Computed values

otherwise hydrogen-terminated Si(001) 2x1 surface with non-rebonded SB-type steps, reaction SiH3Cl(g) → SiH3* + Cl* (dissociative adsorption) at two neighbouring atoms of a step's edge (bare Si and bare Si), 4.73 nm² cell by r2SCAN+rVV10 -> Si-Si bond length of the newly formed bond in the product 2.36 Å, formed Cl-Si bond length in the final state (FS) 2.09 Å